- ordered Hg0.25Zn0.75S (space group Pmn2_1, No. 31), holes: r2SCAN + SOC highest power factor normalised by the relaxation time at room temperature with a Seebeck coefficient of magnitude no less than 100 microvolts per K 8.6 ×10¹⁰ W/(m K² s)
- Te3SeO8 (space group P-1), holes: HSE06 + SOC maximum S²σ/τ at room temperature 9.6 ×10¹⁰ W/(m K² s), maximum S²σ/τ at 600 K 14 ×10¹⁰ W/(m K² s), maximum S²σ/τ at 900 K 16 ×10¹⁰ W/(m K² s)
- K2Na4Be2O5 (space group P4_2/mnm, No. 136), electrons in the conduction band: HSE06 + SOC maximum S²σ/τ at room temperature 2.8 ×10¹⁰ W/(m K² s), maximum S²σ/τ at 600 K 7.8 ×10¹⁰ W/(m K² s), maximum S²σ/τ at 900 K 14 ×10¹⁰ W/(m K² s)
- half-Heusler ZrPdSn, electrons in the conduction band: HSE06 + SOC maximum S²σ/τ at room temperature 13 ×10¹⁰ W/(m K² s), maximum S²σ/τ at 600 K 34 ×10¹⁰ W/(m K² s), maximum S²σ/τ at 900 K 59 ×10¹⁰ W/(m K² s)
- AgTaO3 (space group R-3c, No. 167), holes: HSE06 + SOC maximum S²σ/τ at room temperature 28 ×10¹⁰ W/(m K² s), maximum S²σ/τ at 600 K 34 ×10¹⁰ W/(m K² s), maximum S²σ/τ at 900 K 34 ×10¹⁰ W/(m K² s)
- tetragonal SrC2 (space group I4/mmm, No. 139), electrons in the conduction band: HSE06 + SOC maximum S²σ/τ at room temperature 7.2 ×10¹⁰ W/(m K² s), maximum S²σ/τ at 600 K 20 ×10¹⁰ W/(m K² s), maximum S²σ/τ at 900 K 37 ×10¹⁰ W/(m K² s)
- SiP2Se6 (space group R3, No. 146), electrons in the conduction band: HSE06 + SOC maximum S²σ/τ at room temperature 13 ×10¹⁰ W/(m K² s), maximum S²σ/τ at 600 K 22 ×10¹⁰ W/(m K² s), maximum S²σ/τ at 900 K 26 ×10¹⁰ W/(m K² s)
- SrPdPt2O6 (space group Cmmm, No. 65), holes: HSE06 + SOC maximum S²σ/τ at room temperature 22 ×10¹⁰ W/(m K² s), maximum S²σ/τ at 600 K 39 ×10¹⁰ W/(m K² s), maximum S²σ/τ at 900 K 50 ×10¹⁰ W/(m K² s)